First-principles data

CrFeB4 (P-6m2) was studied in GGA-PBE, where its density of states within about 0.4 eV of the Fermi energy equals 0.465 states/eV per atom.
Within GGA-PBEsol, Ti4Sb3 (I-43d) is found to have a density of states within about 0.4 eV of the Fermi energy of 0.908 states/eV per atom.